DFT results

## YCuSnSe3 [P21/m]
DFT (r2SCAN) results
shear modulus of elasticity: 19.5 GPa
Young's modulus of elasticity: 50.0 GPa
Poisson's ratio σ: 0.28
ρ: 5.71 g/cm³
incompressibility K: 37.5 GPa
A^U: 1.4

## V3O2F5 [No. 71]
r²SCAN+U results
shear modulus of elasticity: 18.8 GPa
Young's modulus of elasticity: 50.7 GPa
Poisson's ratio σ: 0.35
ρ: 2.95 g/cm³
incompressibility K: 52.5 GPa
A^U: 5.8